Computed values

Task: estimate the TASK result for rock-salt hafnium mononitride (space group Fm-3m, no. 225) (remark: not checked against measurements).
Answer: combined area of the spin-up and spin-down Fermi surfaces 46.3 Å⁻², Fermi velocity averaged over the Fermi surface 12.4 ×10⁵ m/s and g(E_F), electronic density of states per atom at the Fermi level 0.282 states/(eV atom)

Q: What does RPBE on rescaled r2SCAN geometries give for an unsupported Ø 0.57 nm nanowire with [111] axial orientation, made of cubic tantalum metal (space group Im-3m, no. 229) (4 atoms per unit cell) (remark: not checked against measurements; partly reconstructed from the ideal cut)?
A: The energy ΔE above the bulk crystalline phase (T = 0 K) is 2.077 eV/atom and the surface excess energy based on nominal area at 0 K is 2.56 J m⁻².